DFT results

DFT-r2SCAN predicts that the 99Ru Mössbauer resonance in TiNi2Ru (space group P4/mmm) has a chemical isomer shift of Ru relative to ruthenium metal of 0.02 mm/s, an eQV_zz(Ru) of -0.47 mm/s, a ruthenium electric field gradient (Vzz) of -6.02 ×10²¹ V/m² and a quadrupole asymmetry parameter for ruthenium of 0.00.
DFT-r2SCAN gives the 99Ru Mössbauer resonance in NiRuAs (space group F-43m) a chemical isomer shift of Ru relative to ruthenium metal of -0.57 mm/s and an eQV_zz(Ru) of 0.00 mm/s.
DFT-r2SCAN gives the 99Ru Mössbauer resonance in CaCu3Ga2Ru2O12 (space group C2/m) a chemical isomer shift of Ru relative to ruthenium metal of -0.03 mm/s, an eQV_zz(Ru) of 0.30 mm/s, a ruthenium electric field gradient (Vzz) of 3.88 ×10²¹ V/m² and a quadrupole asymmetry parameter for ruthenium of 0.12.
DFT-r2SCAN predicts that the 99Ru Mössbauer resonance in Y2RuGeSi (space group C2/m) has a chemical isomer shift of Ru relative to ruthenium metal of -0.37 mm/s, an eQV_zz(Ru) of -0.45 mm/s, a ruthenium electric field gradient (Vzz) of -5.77 ×10²¹ V/m² and a quadrupole asymmetry parameter for ruthenium of 0.92.
DFT-r2SCAN predicts that the 99Ru Mössbauer resonance in Y2MgRu (space group P4/mmm) has a chemical isomer shift of Ru relative to ruthenium metal of -0.07 mm/s, an eQV_zz(Ru) of 0.29 mm/s, a ruthenium electric field gradient (Vzz) of 3.80 ×10²¹ V/m² and a quadrupole asymmetry parameter for ruthenium of 0.00.
DFT-r2SCAN gives the 99Ru Mössbauer resonance in SrAgRu2O8 (space group C2/m) a chemical isomer shift of Ru relative to ruthenium metal of 0.53 mm/s, an eQV_zz(Ru) of 0.13 mm/s, a ruthenium electric field gradient (Vzz) of 1.67 ×10²¹ V/m² and a quadrupole asymmetry parameter for ruthenium of 0.35.
DFT-r2SCAN gives the 99Ru Mössbauer resonance in Sr6AlRu2O12 (space group C2/m) a chemical isomer shift of Ru relative to ruthenium metal of -0.11 mm/s, an eQV_zz(Ru) of 0.21 mm/s, a ruthenium electric field gradient (Vzz) of 2.68 ×10²¹ V/m² and a quadrupole asymmetry parameter for ruthenium of 0.92.
r²SCAN+rVV10 predicts that the 99Ru Mössbauer resonance in C32H32ClN4O4Ru2 (space group I-4) has a chemical isomer shift of Ru relative to ruthenium metal of -0.25 mm/s, an eQV_zz(Ru) of -1.11 mm/s, a ruthenium electric field gradient (Vzz) of -14.3 ×10²¹ V/m² and a quadrupole asymmetry parameter for ruthenium of 0.21.
DFT-r2SCAN predicts that the 99Ru Mössbauer resonance in AgNi2RuO6 (space group R3) has a chemical isomer shift of Ru relative to ruthenium metal of 0.08 mm/s, an eQV_zz(Ru) of 0.23 mm/s, a ruthenium electric field gradient (Vzz) of 3.00 ×10²¹ V/m² and a quadrupole asymmetry parameter for ruthenium of 0.00.
DFT-r2SCAN predicts that the 99Ru Mössbauer spectrum of MgRuP (space group Pnma) has a chemical isomer shift of Ru relative to ruthenium metal of -0.37 mm/s, an eQV_zz(Ru) of -0.21 mm/s, a ruthenium electric field gradient (Vzz) of -2.73 ×10²¹ V/m² and a quadrupole asymmetry parameter for ruthenium of 0.62.
DFT-r2SCAN predicts that the 99Ru Mössbauer resonance in Cm5Ru2O12 (space group C2/m) has a chemical isomer shift of Ru relative to ruthenium metal of -0.16 mm/s, an eQV_zz(Ru) of -0.19 mm/s, a ruthenium electric field gradient (Vzz) of -2.50 ×10²¹ V/m² and a quadrupole asymmetry parameter for ruthenium of 0.83.
DFT-r2SCAN predicts that the 99Ru Mössbauer resonance in RuRh4Pt4 (space group I4/mmm) has a chemical isomer shift of Ru relative to ruthenium metal of -0.15 mm/s, an eQV_zz(Ru) of 0.06 mm/s, a ruthenium electric field gradient (Vzz) of 0.73 ×10²¹ V/m² and a quadrupole asymmetry parameter for ruthenium of 0.00.
DFT-r2SCAN predicts that the 99Ru Mössbauer spectrum of Gd2RuGa6 (space group Fm-3m) has a chemical isomer shift of Ru relative to ruthenium metal of -0.50 mm/s.
DFT-r2SCAN gives the 99Ru Mössbauer resonance in CsRbRuO4 (space group P2_1/m) a chemical isomer shift of Ru relative to ruthenium metal of 0.44 mm/s, an eQV_zz(Ru) of 0.03 mm/s, a ruthenium electric field gradient (Vzz) of 0.37 ×10²¹ V/m² and a quadrupole asymmetry parameter for ruthenium of 0.80.
DFT-r2SCAN gives the 99Ru Mössbauer resonance in DyRuB2 (space group Pnma) a chemical isomer shift of Ru relative to ruthenium metal of -0.20 mm/s, an eQV_zz(Ru) of 0.50 mm/s, a ruthenium electric field gradient (Vzz) of 6.45 ×10²¹ V/m² and a quadrupole asymmetry parameter for ruthenium of 0.78.
DFT-r2SCAN gives the 99Ru Mössbauer resonance in Y2RuZn (space group Fm-3m) a chemical isomer shift of Ru relative to ruthenium metal of 0.05 mm/s and an eQV_zz(Ru) of 0.00 mm/s.